HSE06 gives a vacant N site with H introduced at the defect near the boundary between Si3N4 and (001)-oriented Si (0.3 Å into the amorphous Si3N4 from interface 1) (remark: one site in one model; shallow levels aren't counted; the passivant doesn't stay bonded at the defect; the defect moves or rebonds away from this site; includes a wider rearrangement of the stack; its depth differs with its charge) an energetically favored charge state with EF at the VBM of silicon of 2 e and a stable charge q with the Fermi energy at the bottom of the Si conduction band of 0.00 e.
r2SCAN predicts that an In atom (neighbours O at 2.11, 2.15, 2.25, 2.30 and 2.55 Å; H at 1.80 Å; nearest metal In at 3.15 Å; 1.8 Å from the defect) at an O vacancy holding one H (charge -1; as H on metal; the missing O was bonded to 4 In; nearest metals In at 1.9 Å, In at 1.9 Å, In at 2.2 Å, In at 2.7 Å and In at 3.9 Å) in amorphous multicomponent oxide with In, Ga and Zn cations in a mole ratio of 4:1:1 (remark: not checked against measurements; a learned potential made the glass; it may ionize in a larger cell; metals trap two of the electrons, and in HSE06 such forms are almost never as stable as charge +1; without the cell's charged background, about 0.2 eV higher per unit of positive charge; with the core hole its sign may differ) has an initial-state In 1s core-level shift (CLS) from the mean In binding energy in the defect-free film of 0.26 eV and a change in the atom's initial-state In 1s binding energy on introducing the defect of 0.18 eV.
DD-RSH-CAM predicts that Rh on Zr's site in HfZrO4 [Cmmm] (remark: less sure for a partly filled d or f shell) has a (2-/3-) charge transition level above the VBM of 5.02 eV and a (2-/3-) charge transition level below the CBM of 1.50 eV.
transition-state theory on r²SCAN+rVV10 gives the reaction Ga(C2H5)3(g) + NH2* → NH(Ga(C2H5)2)* + C2H6(g) (exchange with a surface group; the two bonds swap partners) at a surface In atom on H-passivated InN(0001), except at the reaction site (H on three top atoms in four, a neighbouring In bears H, 1.30 nm² cell) (remark: not checked against measurements; a higher saddle may lie on the way; a lower path may exist; the saddle covers only a later part of the step; the surface rearranged as it relaxed) a common logarithm of the rate constant in s⁻¹ for going from the path's initial state over the barrier at 400 °C of 0.8, a common logarithm of the rate constant in s⁻¹ for going from the path's initial state over the barrier at 550 °C of 3.0 and a common logarithm of the rate constant in s⁻¹ for going from the path's initial state over the barrier at 700 °C of 4.6.
HSE06 gives the Fe_Si defect in hafnium orthosilicate [I4_1/amd] (remark: a charge may not be stable; a further charge may be stable; this method missed its lab check) a q_max (stable charge states) of 2 e.
r²SCAN ΔSCF on r²SCAN+rVV10 geometries gives a surface O atom (bonded to 3 Zn, and to In of the adsorbate; 0.1 Å below the adsorbate-free surface's top heavy atom) beside the adsorbed product of the step O-H* + In(acac)3 → O-In(acac)2* + Hacac on hydroxylated wurtzite ZnO(0001), with 5.6 bridging OH per nm² (coverage 0.92 per nm²) (remark: its lab check passed, but had no case like this; the slab has an unscreened polarization field; the slab's own field lowers the top's lines by roughly 0.2 eV against the substrate's; the product may have lower forms) an O 1s BE (vs. E_vac of the adsorbate-free surface, one-point calibration to experiment) of 532.58 eV, an O 1s chemical shift referenced to the substrate's own O 1s line of -0.69 eV and an initial-state part of BE(O 1s) − BE(substrate O 1s) of -0.64 eV.
B3LYP-D4/C-PCM predicts that the first reaction intermediate in the aqueous-phase scission of the Si–Ge linkage of Si(GeH3)(OH)2–GeH3 (modelling SiGe) by F⁻ (4 further explicit waters, etchant at 1 mol/L, associative path; at this point: adduct) has a Si–Ge_LG distance (LG: leaving group) of 2.511 Å, a length of the new Si-F bond of 1.787 Å and an angle θ between the newly formed bond and the bond to the leaving group (LG) of 178 degrees.
r2SCAN predicts that an O atom (bonded to 3 Ga; 2.94 Å from the defect) at an O vacancy (charge 0; the missing O was bonded to 1 In and 2 Ga; nearest metals Ga at 1.6 Å, Ga at 2.1 Å, In at 2.2 Å, Ga at 3.0 Å and Ga at 3.3 Å) in amorphous oxide of In and Ga in the atomic ratio 1:5 (remark: such values missed their lab check; a learned potential made the glass) has a C_Q (e²qQ/h) of ¹⁷O of 5.21 MHz and a ηQ of 0.23.
rev-vdW-DF2 gives interstitially dissolved oxygen just under the stepped (10-15) face of ruthenium (the most weakly bound atom of an adsorbed layer of 4.9 O atoms/nm² (5 per cell), with the others left on the surface, most stable site 2.15 to 4.3 Å deep) a largest O-induced displacement of a host atom (all O atoms in the cell combined) of 0.47 Å and an elastic energy stored in the cell's host lattice by all its oxygen atoms of 2.67 eV.
PBEsol on HSE06 geometries predicts that Au on Zr's site in monoclinic ZrO2 [P21/c] (charge -2, spin 1/2, about C1 symmetry, nucleus: Zr with 7 O at 2.07 to 2.30 Å, 3.05 Å from the atom with the most spin) (remark: not checked against measurements) has a CQ(⁹¹Zr) of -20.4 MHz.
HSE06 predicts that a regular Si-Si bond with added H and Cl near the interface of nitrided SiO2 on Si(001) (1.2 Å into the Si from interface 1) (remark: one site in one model) has a net magnetic moment (spin only) in charge state 0 of 0.00 μB.
optB88-vdW//rev-vdW-DF2 gives the reaction HfH(Cp)* → HfH* + (Cp)* on Hf/N-terminated HfN(100) (remark: this method puts whole depositions too far uphill) a reaction energy for separately adsorbed reactants and products of 1.17 eV.
r2SCAN gives an O atom (bonded to 3 In and 1 Zn; 3.31 Å from the defect) at an O vacancy (charge 0; the missing O was bonded to 4 In; nearest metals In at 1.7 Å, In at 2.0 Å, In at 2.5 Å, In at 2.9 Å and Zn at 3.7 Å) in amorphous multicomponent oxide with In, Ga and Zn cations in a mole ratio of 10:1:1 (remark: such values missed their lab check; a learned potential made the glass) a C_Q (e²qQ/h) of ¹⁷O of -1.56 MHz and a ηQ of 0.46.
RPBE on rescaled rev-vdW-DF2 geometries gives outward O diffusion at Ti5Si3(0001) (Si/Ti termination) (2.1 O atoms/nm², from its most stable site up to 2.15 Å deep to that on the surface) (remark: not checked against measurements) an overall ΔE‡ (no ZPE correction) of 1.21 eV.
PBEsol on r²SCAN+rVV10 geometries predicts that a wurtzite-phase Al0.75Y0.25N (0001) layer between two grounded Zr-terminated ZrN (111) contacts (8 cation planes thick, ordered alloy with zigzag chains of the rarer cation, rock-salt ZrN strained to fit the film, abrupt single-domain model) (remark: the same calculation in r2SCAN+rVV10 missed its lab check; carriers spilled into the film in r2SCAN+rVV10, so barriers and fields reflect a pinned band edge, not the interface; includes any change in the interface's bonding) has a ferroelectric modulation of the electron barrier height (polarisation away from minus towards the electrode) of -1.54 eV.
r²SCAN + harmonic transition-state theory predicts that O migration by the interstitial mechanism in WC [P-6m2] (in the slowest direction, nearly isotropic) (remark: not checked against measurements; a lower path may have been missed; most of the impurity would be trapped at vacancies, so a measured diffusivity would be lower) has a log10 of the diffusion coefficient in m²/s at 100 °C of -44.3, a log10 of the diffusion coefficient in m²/s at 400 °C of -27.0, a log10 of the diffusion coefficient in m²/s at 800 °C of -19.0, an Arrhenius activation energy Ea of diffusion at 400 °C of 2.88 eV and a base-10 logarithm of the Arrhenius prefactor for diffusion in m²/s at 400 °C of -5.5.
HSE06 on r²SCAN geometries gives an O atom (bonded to 4 In; 3.05 Å from the defect) at interstitial H (charge +1; as a hydroxyl; nearest metals Zn at 2.4 Å, In at 2.6 Å, In at 2.8 Å, In at 2.9 Å and In at 3.0 Å) in amorphous oxide of In and Zn in the atomic ratio 2:1 (remark: such values missed their lab check; a learned potential made the glass; the structure isn't a minimum in HSE06) a C_Q (e²qQ/h) of ¹⁷O of 3.53 MHz.
PBEsol gives carborundum [P6_3mc] (wurtzite structure, in shear on (0001) along [1-100], other stresses relaxed) (remark: not checked against measurements) an engineering shear strain γm corresponding to the stress maximum of 31.5 %.
r²SCAN+rVV10 gives the etch step *IrO2 + *O → IrO3(g) (the Ir is an adatom, and takes O from the terrace) on Ir(111) with 8.8 O per nm² on its terrace (1.02 nm² cell) (remark: not checked against measurements; its electronic state is in doubt; the open-shell product is less sure) a reaction energy including product desorption of 2.51 eV, an energy change on desorption of the gaseous product of 2.61 eV and a desorption energy of the gaseous product from its lowest adsorbed form found of 2.91 eV.
TASK on r²SCAN+rVV10 geometries predicts that HfS2 (P-3m1) with P on 5.56% of the S sites (1.7×10²¹ cm⁻³) (bulk layered crystal, periodic array of neutral dopants, at the undoped r2SCAN+rVV10 lattice, no spin-orbit coupling) (remark: not checked against measurements) has a P contribution to the conduction band minimum of 1.6 % and a conduction-band-edge spin splitting ΔEc (minority − majority) of 0.016 eV.
optB88-vdW//rev-vdW-DF2 predicts that AlHI2* → AlI2* + H* over the clean Al-terminated D023-ZrAl3(110) surface (remark: the same calculation in rev-vdW-DF2 missed its lab check) has an intrinsic activation energy of the surface step, from the adsorbed reactant of 0.32 eV and a transition-state energy relative to the gas-phase reactant of -2.19 eV.
r2SCAN gives tetragonal P42/nmc HfO2 with Ho substituting 6.25% of the cation sites and charge-compensating vacancies on 1.56% of the O sites (stress-free, one quasi-random Hf30Ho2O63 cell) (remark: not checked against measurements; the tetragonal cell is distorted, and is tetragonal only on average; the atoms moved further after the cell was relaxed, which leaves some stress) a mean optical dielectric constant of 4.67.
r²SCAN ΔSCF on r²SCAN+rVV10 geometries gives a surface O atom (bonded to H, and to S of the adsorbate; accepting an H bond from O, donating an H bond to O; 0.7 Å above the adsorbate-free surface's top heavy atom) beside reacted atomic S (turned into HOS (with OH from the slab, on Si)) on α-SiO2(0001) (quartz) with 9.7 geminal Si–OH groups per nm² (coverage 0.70 per nm²) (remark: its lab check passed, but had no case like this; other products may be lower) an O 1s BE (vs. E_vac of the adsorbate-free surface, one-point calibration to experiment) of 538.61 eV, an O 1s chemical shift referenced to the substrate's own O 1s line of 0.60 eV, an initial-state part of BE(O 1s) − BE(substrate O 1s) of 0.71 eV and a final-state term of ΔEB(O 1s) relative to the substrate peak of -0.11 eV.
HSE06 predicts that an O vacancy near the interface between monoclinic ZrO2(001) and amorphous SiO2, ZrO2 on top (0.8 Å into the monoclinic ZrO2 from interface 2, at a site bonded to 2 Zr) (remark: one site in one model; this method missed its lab check) has an isotropic 91Zr hyperfine splitting constant of the atom bearing the most spin density, in the +1 charge state of -297.3 MHz.
HSE06 predicts that Ca on Al's site next to Ge on Al's site in alpha-Al2O3 [R-3c] (in its lowest form at each charge) (remark: not checked against measurements) has a formation energy change ΔE_form of the defect in charge state 0 for a -1.5% hydrostatic change in cell volume of 317 meV, a formation energy change ΔE_form of the defect in charge state 0 for a +1.5% hydrostatic change in cell volume of -310 meV, a ΔE_form (-2% biaxial strain, (001) plane, q = 0) of 831 meV, a ΔE_form (+2% biaxial strain, (001) plane, q = 0) of -796 meV, a ΔE_form (-1% strain, uniaxial stress ∥ [100], q = 0, most stable orientation) of 142 meV and a ΔE_form (+1% strain, uniaxial stress ∥ [100], q = 0, most stable orientation) of -143 meV.
r²SCAN molecular dynamics gives the recoil ejection of C from the surface of substrate-free graphene (kick along the outward normal to the C atom, which has 3 C-C bonds to the surface and is outermost, 3.91 nm² cell at 0 K, one trajectory after a recoil of 21.82 eV) a normal kinetic energy of the C atom at 36.93 fs of 1.67 eV and a normal kinetic energy of the C atom at 47.67 fs of 1.48 eV.
HSE06 predicts that the (Cl_O–Vac_Cu) defect complex in cuprite dicopper oxide (in its lowest form at each charge) (remark: not checked against measurements) has a relaxation volume in charge state -1 with the Fermi level at the valence band maximum of -4.8 Å^3 and a V_rel (q = -1, EF = CBM) of -8.6 Å^3.
PBEsol with a finer k-mesh on r²SCAN+rVV10 geometries predicts that a short-circuited Cu(110)/Hf0.5Zr0.5O2(001)/Cu(110) capacitor with a polar Pca2_1 film (8 cation planes thick, ordered alloy, fcc Cu strained to fit the film, abrupt single-domain model, polarization counted from cubic fluorite) (remark: the same calculation in HSE06 missed its lab check) has a Φn (P pointing toward the interface) of 1.99 eV.
r2SCAN predicts that Zn-doped Ge (Fd-3m, 6.8×10²⁰ cm⁻³, 1.56 at.% substitutional Zn) (periodic array of neutral dopants, at the undoped r2SCAN lattice, no spin-orbit coupling, conduction band edge taken at L) (remark: not checked against measurements; the Fermi level is uncertain) has a depth of the Fermi level below the VBM of 0.455 eV and an energy difference between the conduction band edge and the Fermi level (Ec − EF) of 0.793 eV.
rev-vdW-DF2 gives adsorbed SiHBr3 on ZrSi2(021) (axes c < a < b) with Si termination (remark: this method missed its lab check on binding energies) a harmonic ΔG_ads at 200 °C, 10 Pa of 0.77 eV, a harmonic ΔG_ads at 300 °C, 10 Pa of 1.03 eV and a harmonic ΔG_ads at 400 °C, 10 Pa of 1.28 eV.
optB88-vdW//rev-vdW-DF2 gives the reaction Cu(CF3C(O)CC(CF3)O)(cod)* → Cu(cod)* + CF3C(O)CC(CF3)O* on Al/Cu-terminated η2-CuAl(001) (axes b < c < a) (cod: 1,5-cyclooctadiene) (remark: this method puts whole depositions too far uphill) a reaction energy for separately adsorbed reactants and products of -0.76 eV.
ωB97M-V/SMD//B3LYP-D4 with no outer waters gives the aqueous species Au(C2H8N2)2³⁺ (square planar, singlet, ligand bound by 4 amine N; ligand, in any protonation state: ethylenediamine) an intrinsic atomic orbital partial charge on gold of 1.34 e, a mean intrinsic atomic orbital charge per ethylenediamine ligand of 0.83 e and a max q_IAO(H) of 0.378 e.